Calculated properties

Compound & Symmetry & System & Functional & Remark & DFT-r2SCAN adsorption energy of atomic fluorine [eV] \\
\hline
ZrAu$_{2}$ & I4/mmm, #139 & (110) surface plane, slab: large & DFT (r2SCAN) & - & -2.14 \\
ZnAl$_{12}$ & R$\bar{3}$, #148 & slab: large & DFT (r2SCAN) & - & -1.50 \\
Au$_{2}$Hf$_{3}$Zr$_{4}$N$_{6}$ & R$\bar{3}$m, #166 & (0001) surface plane, slab: large & DFT (r2SCAN) & - & -0.02 \\
Sc$_{15}$Zr$_{21}$B$_{4}$C$_{36}$ & P4/mmm, #123 & slab: large & DFT (r2SCAN) & −2.49 eV on another face & -0.41 \\
FeNiAs & Pm, #6 & (111) surface plane, slab: large & DFT (r2SCAN) & - & -0.85 \\
Ru5Al3 & Im-3m & (110) surface, slab: large & DFT (r2SCAN) & - & -1.06 \\
Fe$_{8}$AuAl & P4/mmm, #123 & (001) surface plane & DFT (r2SCAN) & - & -1.99 \\
CuGa$_{2}$Al$_{5}$ & Cmcm, #63 & (010) surface plane, slab: large & DFT (r2SCAN) & - & -0.52 \\
Ti$_{4}$Ir$_{2}$N$_{3}$ & P$\bar{3}$m1, #164 & (0001) surface plane, slab: large & DFT (r2SCAN) & - & 0.20 \\
MoB & I41/amd & (112) surface, slab: large & DFT (r2SCAN) & - & -0.72 \\
Ti$_{3}$Ag$_{4}$C$_{2}$ & P$\bar{3}$m1, #164 & (0001) surface plane, slab: large & DFT (r2SCAN) & - & -0.12 \\
ScZrC$_{2}$ & R$\bar{3}$m, #166 & (11$\bar{2}$0) surface plane, slab: large & DFT (r2SCAN) & - & -2.41 \\